Compound; Space group; System; Functional; CBM depth below vacuum [eV]
(11-20) CdSiCTe surface; R3m, rhombohedral; 3.9 Å film; LDA; 4.3